Calculated properties

Formula	Case	Functional	Remark	Energy relative to 0.75 perovskite SrTiO3 + 0.25 rock-salt SrO [meV per formula unit]
perovskite SrTiO3 with 1 Ti vacancy and 2 O vacancies in 4 formula units	lowest arrangement found, stress-free	r²SCAN+rVV10	not checked against measurements	653.8